First-principles data

We ran PBEsol on Cl6 Fe2 Pb1 in P-31m (same cell size and shape as PbMn2Cl6) and found that its mean density of states in a window of roughly ±0.2 eV centred on EF is 1.098 states/eV per atom, its spin polarization around the Fermi energy is -100 % and its maximum site-projected spin moment is 3.487 Bohr magnetons. We ran PBEsol on Ge3 Pb4 Si1 in Pmm2 and found that its mean density of states in a window of roughly ±0.2 eV centred on EF is 0.466 states/eV per atom. We ran PBEsol on AsTe in Fm-3m (+2.4% shear strain between [001] and [110]) and found that its mean density of states in a window of roughly ±0.2 eV centred on EF is 0.497 states/eV per atom and its mean carrier speed at the Fermi energy is 15.71 10⁵ m/s. When Al1 Co1 Ga1 in P42/mmc is calculated with M06-SX, the mean density of states in a window of roughly ±0.2 eV centred on EF is 0.276 states/eV per atom.